TO phonon, by material and method

zinc-blende InAs: experiment: 220 cm⁻¹ (zincblende); 27 meV, or 218 cm⁻¹ (zincblende) | calculated: DFT (PBEsol) 209 cm⁻¹; DFT (PBE) 199 cm⁻¹; PBE0 215 cm⁻¹; r2SCAN meta-GGA 210 cm⁻¹; HSE06 hybrid DFT 213 cm⁻¹
cubic GaN: experiment: 555 cm⁻¹ (zincblende, 298 K, Raman); 558 cm⁻¹ (zincblende, 300 K, Raman scattering); 553 cm⁻¹ (3C, zero-pressure value of linear fit, Raman under pressure) | calculated: DFT (PBEsol) 537 cm⁻¹; rVV10 510 cm⁻¹; HSE06 hybrid DFT 550 cm⁻¹; DFT-LDA 553 cm⁻¹; r2SCAN meta-GGA 546 cm⁻¹
CsCl-type TlCl: experiment: 63 cm⁻¹ (infrared reflectivity oscillator fit); 64 cm⁻¹ (far-infrared spectroscopy); 63.7 cm⁻¹ (table mostly at 300 K); 63.2 cm⁻¹ | calculated: LAK 46.8 cm⁻¹; r2SCAN0 43.2 cm⁻¹; PBE0 27.3 cm⁻¹; r2SCAN meta-GGA 45.9 cm⁻¹; SCAN 48.5 cm⁻¹
rock-salt CaO (Fm-3m): experiment: 295 cm⁻¹; 300 cm⁻¹ (infrared) | calculated: r2SCAN0 297 cm⁻¹; DFT (PBEsol) 273 cm⁻¹; PBE0 279 cm⁻¹; r2SCAN meta-GGA 284 cm⁻¹; DFT (PBE) 255 cm⁻¹
rock-salt AgF (Fm-3m): experiment: 5.1 THz, or 170 cm⁻¹ (NaCl structure); 176 cm⁻¹ (low temperature) | calculated: PBE0 161 cm⁻¹; HSE06 hybrid DFT 158 cm⁻¹; r2SCAN meta-GGA 192 cm⁻¹; DFT (PBE) 159 cm⁻¹; DFT (PBEsol) 189 cm⁻¹
MgO (Fm-3m): experiment: 401 cm⁻¹ (cubic); 400 cm⁻¹ (NaCl type, infrared reflectivity oscillator fit); 12.05 THz, or 401.9 cm⁻¹; 413.7 cm⁻¹ (single crystal, two-oscillator Lorentz fit, IR reflectance dispersion analysis) | calculated: r2SCAN meta-GGA 399 cm⁻¹; HSE06 hybrid DFT 393 cm⁻¹; DFT-LDA 408 cm⁻¹; PBE0 393 cm⁻¹; LAK 402 cm⁻¹
ceria (CeO2): experiment: 274 cm⁻¹ (F1u mode); 283 cm⁻¹ (fluorite, ceramic, F1u mode, IR reflectivity fit); 275 cm⁻¹ (fluorite) | calculated: DFT-LDA 293 cm⁻¹; HSE06 hybrid DFT 266 cm⁻¹; r2SCAN meta-GGA 267 cm⁻¹; PBE0 266 cm⁻¹; DFT (PBE) 254 cm⁻¹
Mg2Si (Fm-3m): experiment: 278 cm⁻¹ (infrared absorption maximum) | calculated: DFT-LDA 287 cm⁻¹; r2SCAN meta-GGA 284 cm⁻¹; DFT (PBEsol) 280 cm⁻¹; HSE06 hybrid DFT 282 cm⁻¹; PBE0 283 cm⁻¹
rock-salt NaCl: experiment: 164.7 cm⁻¹ (NaCl structure, hyper-Raman); 164 cm⁻¹ (cubic); 163.4 cm⁻¹ (300 K) | calculated: DFT-LDA 189 cm⁻¹; HSE06 hybrid DFT 157 cm⁻¹; PBE0 158 cm⁻¹; DFT (PBEsol) 166 cm⁻¹; DFT (PBE) 151 cm⁻¹
galena (PbS) (Fm-3m): experiment: 65 cm⁻¹ (cubic); 67 cm⁻¹ (NaCl type, 77 K) | calculated: DFT (PBEsol) 72.3 cm⁻¹; r2SCAN meta-GGA 41.4 cm⁻¹; DFT (PBE) 42.4 cm⁻¹; PBE0 28.8 cm⁻¹; HSE06 hybrid DFT 37.9 cm⁻¹
B1 CaS: experiment: 229 cm⁻¹ | calculated: PBE0 226 cm⁻¹; DFT-LDA 242 cm⁻¹; DFT (PBE) 215 cm⁻¹; DFT (PBEsol) 230 cm⁻¹; HSE06 hybrid DFT 225 cm⁻¹
KI (Fm-3m): experiment: 101 cm⁻¹ (rock-salt, single crystal, from assignment of second-order Raman spectra) | calculated: r2SCAN meta-GGA 101 cm⁻¹; DFT (PBE) 87.8 cm⁻¹; vdW-DF2 101 cm⁻¹; HSE06 hybrid DFT 90.6 cm⁻¹; DFT-LDA 115 cm⁻¹